{"compound": "Sn3S2Se4", "space_group": "C2/m", "method": "SevenNet-0+D3(BJ) (machine-learned potential)", "incompressibility [GPa]": 34}
{"compound": "Ni10Au2In3Co", "space_group": "Pmmm", "method": "DFT-PBEsol", "incompressibility [GPa]": 180}
{"compound": "Ga4Al2As3P3", "space_group": "C2", "method": "DFT-PBEsol", "incompressibility [GPa]": 78}
{"compound": "Al2B2P3Sb", "space_group": "R3m", "method": "PET-OMat-S (machine-learned potential)", "incompressibility [GPa]": 95}
{"compound": "Sc2BiS", "space_group": "C2/m", "method": "DFT-PBEsol", "incompressibility [GPa]": 84}
{"compound": "Pd6CuZn2", "space_group": "Fmmm", "method": "PET-OMAD-S (machine-learned potential)", "incompressibility [GPa]": 173}
{"compound": "Y2CoRh3B4C2", "space_group": "C222", "method": "SevenNet-0 (machine-learned potential)", "incompressibility [GPa]": 197}
{"compound": "PbBiSbO6", "space_group": "P312", "method": "DFT-HSE06", "incompressibility [GPa]": 96}
{"compound": "InGaNAs", "space_group": "Cm", "method": "DFT-PBEsol", "incompressibility [GPa]": 88}
{"compound": "Ca4PoTe3", "space_group": "Pm-3m", "method": "DFT-HSE06", "remark": "doubtful: the differences between the cells may be largely numerical noise or rounding", "incompressibility [GPa]": 39}
{"compound": "Zr4V8W4CN7", "space_group": "Fmm2", "method": "MACE-MPA-0 (machine-learned potential)", "incompressibility [GPa]": 249}
{"compound": "MgLa2Zn4Si3", "space_group": "P-4m2", "method": "MACE-MPA-0 (machine-learned potential)", "incompressibility [GPa]": 73}
{"compound": "W4Cr5", "space_group": "I4/mmm", "method": "DFT-PBEsol", "incompressibility [GPa]": 292}
{"compound": "FePd5", "space_group": "Cmmm", "method": "MEAM (force field)", "incompressibility [GPa]": 181}
{"compound": "Sn6Si3Ge", "space_group": "Imm2", "method": "DFT-r2SCAN", "incompressibility [GPa]": 56}
{"compound": "Ge3ZnO4", "space_group": "Pm", "method": "rVV10", "incompressibility [GPa]": 29}
{"compound": "Mg4Mo3WN8", "space_group": "Imm2", "method": "SevenNet-0 (machine-learned potential)", "incompressibility [GPa]": 288}
{"compound": "BaSr2CaMg4Co4Ga8", "space_group": "I4/mmm", "method": "MACE-MPA-0 (machine-learned potential)", "incompressibility [GPa]": 53}
{"compound": "LaCoC", "space_group": "P21/c", "method": "DFT-PBEsol", "incompressibility [GPa]": 129}
{"compound": "Hg4AgPd4", "space_group": "I4/mmm", "method": "MACE-MPA-0 (machine-learned potential)", "incompressibility [GPa]": 90}
{"compound": "Mo3Cr", "space_group": "P4/mmm", "method": "PET-OMat-S (machine-learned potential)", "incompressibility [GPa]": 238}
{"compound": "FeCo5Ni6", "space_group": "Immm", "method": "PET-OMat-S (machine-learned potential)", "incompressibility [GPa]": 192}
{"compound": "Ag3Cu", "space_group": "R-3m", "method": "EAM (force field)", "incompressibility [GPa]": 117}
{"compound": "ZrPdHg2", "space_group": "P4/mmm", "method": "DFT-PBEsol", "incompressibility [GPa]": 125}